Simulation summary

Task: estimate the mTASK result for BaSr2ZrSn2O9 [P3m1, No. 156].
Answer: calculated lowest direct band-gap energy E_dir 5.030 eV

Task: estimate the BEEF-vdW result for KAgH3 [I4/mmm, No. 139].
Answer: calculated lowest direct band-gap energy E_dir 0.996 eV

Task: estimate the DFT-HSE06 result for AlGa2P2Sb [Cm] (-1% biaxial strain in the (100) plane).
Answer: calculated lowest direct band-gap energy E_dir 1.380 eV

Q: What does HSE06+D3(BJ) give for H4SnP2F2 [C2/m, No. 12] (-2% (001) biaxial strain)?
A: The calculated lowest direct band-gap energy E_dir is 2.530 eV, the E_strain is 2.527 meV/atom and the average in-plane normal stress (+ tensile, − compressive) is -1.481 GPa.

Task: estimate the TASK result for ordered Cd0.5Hg0.5S0.25Te0.75 [Pmm2, No. 25].
Answer: calculated lowest direct band-gap energy E_dir 0.669 eV

Task: estimate the HSEsol result for Sr2TeCl2 [P-3m1, No. 164].
Answer: calculated lowest direct band-gap energy E_dir 3.960 eV

Task: estimate the PBEsol+D3(BJ) result for GaAl2P3 [I-4m2, No. 119] (ε_biax = +2% in the (001) plane, all other strains zero).
Answer: calculated lowest direct band-gap energy E_dir 1.609 eV

Task: estimate the DFT-PBEsol result for Ba2TiPtO6 [Fm-3m] (on the lattice of Ba2ZrPtO6).
Answer: calculated lowest direct band-gap energy E_dir 0.726 eV

Q: What does GW (G0W0@r²SCAN) give for ordered Cd0.5Hg0.25Zn0.25S [R3m, No. 160] (uniaxial strain ∥ [1-100]: +3%)?
A: The calculated lowest direct band-gap energy E_dir is 1.405 eV.

Q: What does DD-RSH-CAM give for PbS [P21/m] (at 3 GPa)?
A: The calculated lowest direct band-gap energy E_dir is 1.157 eV.
When PbS (rocksalt, Fm-3m) at ambient pressure is measured, the smallest direct gap is 0.41 eV (300 K, direct).

Task: estimate the revPBE0 result for monoclinic AlNbO4 (+1% (001) biaxial strain).
Answer: calculated lowest direct band-gap energy E_dir 6.156 eV

Q: What does DFT-HSE06 give for ScCuSe2 [P-3m1, No. 164]?
A: The calculated lowest direct band-gap energy E_dir is 1.736 eV.

Task: estimate the evGW0@r²SCAN result for Ca2PF [Pmmn, No. 59] (+3% (001) biaxial strain).
Answer: calculated lowest direct band-gap energy E_dir 2.830 eV

Q: What does DD-r²SCANH+SOC give for SrMg2Ti2O7 [Imm2, No. 44]?
A: The calculated lowest direct band-gap energy E_dir is 5.322 eV.

Q: What does vdW-DF-cx+U give for CaZn2Ga2N4 [Cm, No. 8]?
A: The calculated lowest direct band-gap energy E_dir is 1.219 eV.

Task: estimate the RS-DDH result for LiIn2SbTe2 [I-4m2, No. 119] (-0.75% (110) biaxial strain).
Answer: calculated lowest direct band-gap energy E_dir 1.066 eV